With rev-vdW-DF2, we obtain for CuAl2AsSe2 (I-4m2) a theoretical smallest direct gap of 0.732 eV.
With HSE06, we obtain for the (110) surface of NbW3Mo2 (Imma) (4.0 Å film) a theoretical band gap of 0.0 eV.
Calculations on an Ag_Ir center in LaIrNi2 (R3m) (substituted fraction x = 1/8) with HSE06 yield a substitution energy of 1.3 eV.
With SevenNet-l3i5 (machine-learned potential), we obtain for ordered Al1.5Ga0.5Ge2O7 (P1) a bulk modulus of 104 GPa.